First-principles data

Within LDA, WPI [P-6m2] is found to have a cell volume per atom of 19.3 Å³/atom.
Ti₂NbHfO₈ [Pmmm, no. 47] (at 16 GPa) was studied in r²SCAN, where its cell volume per atom equals 10.6 Å³/atom.
Within LDA, Ge₂PbC₃ [P3m1, no. 156] (-2.25% uniaxial strain along [0001], other dimensions held) is found to have an E_strained − E_unstrained of 7.754 meV atom⁻¹ and a uniaxial normal stress (compression negative) of -8.525 GPa.
Within PW91, zinc-blende InP is found to have an arithmetic mean of the Voigt and Reuss shear moduli of 30.90 GPa, a VRH Young's modulus of 79.03 GPa and a relative energy vs. the wurtzite polymorph of -6.12 meV atom⁻¹. As measured, it has a shear modulus of 33 GPa and a Young's modulus of 89 GPa.
Al₂Mn₃Nb₃ [R3m, no. 160] was studied in rSCAN, where its total magnetic moment per atom equals 0.85 μB/atom.
Within GGA-PBEsol, Nb₂CIn MAX phase is found to have a density of states N(E) averaged over approximately EF ± 0.2 eV of 0.436 states/eV per atom.
ordered PdNiSi₀.₅Ge₁.₅ [Pm, no. 6] was studied in PET-OMat-S (machine-learned potential) (remark: without LO-TO splitting), where its highest optical phonon frequency at Γ equals 375 cm^-1.
ordered Sn₀.₅Ge₀.₅Sb₂Te₄ [Cm, no. 8] was studied in HSE06@PBE (remark: doubtful: the k-points may have missed a band edge, or a crossing of bands), where its computed energy band gap equals 0.15 eV.